When MgFeCrO4 (P4_122) is calculated with r²SCAN+U, the energy above the convex hull is 18 meV per atom and the ρ_calc is 4.39 g/cm3.

When CoAs (Pnma) is calculated with DFT (r2SCAN), the T_MFA is 67 K, the Curie–Weiss temperature is 67 K and the energy width of the spin-wave spectrum is 172 meV.

When the 99Ru nuclear gamma resonance (NGR) spectrum of V5MnRu2 (I4/mmm) is calculated with DFT (r2SCAN), the isomer shift at Ru nuclei with respect to a metallic Ru absorber is 0.13 mm/s, the nuclear quadrupole coupling constant of ruthenium is -0.10 mm/s, the principal component of the electric field gradient at the ruthenium site is -1.27 ×10²¹ V/m² and the EFG asymmetry parameter η at the Ru site is 0.00.

We ran r²SCAN+rVV10 shifted to the HSE06 gap on SrHoAgTe3 (P21/m) (remark: 4f levels left out) and found that its calculated absorption onset relative to the band gap is 0.56 eV, its threshold energy for direct absorption of 10 per micrometer is 2.86 eV, its direct absorption coefficient at 589 nm is 1.6 per μm and its ideal PCE at 0.5 μm absorber thickness (direct transitions only) is 17.3 %.

We ran hybrid DFT (HSE06) on BaFe12O19 (P63/mmc) and found that its calculated E_g (direct) is 3.10 eV.

We ran r²SCAN shifted to the HSE06 gap on Ba3HfSn2O9 (P-3m1) and found that its n_∞ is 1.99, its high-frequency relative permittivity is 3.94, its index of refraction at 589 nm is 2.02, its long-wavelength birefringence is 0.001, its double refraction for 589 nm light is 0.001 and its Abbe number V_d is 41.

We ran DFT (r2SCAN) on Ca2MgAg (P4/mmm) and found that its enthalpy of formation is -0.2 eV atom⁻¹.

We ran r²SCAN+U on Ba2CoF6 (P-1) and found that its shear elastic modulus is 29.7 GPa, its tensile modulus is 78.1 GPa, its Poisson's ratio is 0.31, its ρ_calc is 5.46 g/cm3, its bulk modulus of elasticity is 69.9 GPa and its universal anisotropy index A^U is 0.33.